Simulation summary

When W_Hf–La_Hf in m-HfO2 (lowest-energy structure taken separately for each charge) is calculated with HSE06 (remark: the supercell may bias an open shell's anisotropy; not checked against measurements), the strain derivative of the formation energy in charge state 0 under tensile biaxial strain in the (001) plane is -163 meV/% and the strain coefficient of the formation energy for uniaxial stress along [100], tension positive, charge state q = 0 is -62 meV/%.